When Cu2NiCo (P4mm, tetragonal) is calculated with RPBE, the density of states within about 0.2 eV of the Fermi energy is 0.699 states/eV per atom, the DOS spin polarization near E_F is -52.71 % and the maximum spin magnetic moment on a single atom is 1.633 Bohr magnetons.

We ran LDA on ordered CuAl0.5Ga0.5O2 (Imm2, orthorhombic) and found that its average electron effective mass is 0.54 m0.